formula  symmetry  case  functional  remark  result
orthorhombic AlIn2NAs2  Imm2  applied [001]–[010] shear of +3.6%  DFT-r2SCAN  -  mean distance to the nearest neighbour 2.325 Å; shortest distance from In to its first shell of neighbours 2.294 Å; longest distance from In to its first shell of neighbours 2.592 Å
TiPtSi2  P21/m  -  DFT-PBEsol  -  lattice constant a 5.549 Å; lattice constant b 3.699 Å; lattice constant c 5.959 Å; density 8.123 g/cm³; mean distance to the nearest neighbour 2.461 Å; β of the conventional cell 90.84 °
HfSeTe  -  atomically thin sheet, +3.6% in-plane biaxial strain  PET-OMat-S (machine-learned potential)  -  lowest optical phonon at the zone centre (negative if imaginary) 34.23 cm⁻¹
WGeSi  Cmcm  +1.6% uniaxial strain along [100]  WC  doubtful  density of states within about 0.2 eV of the Fermi level 0.148 states/eV per atom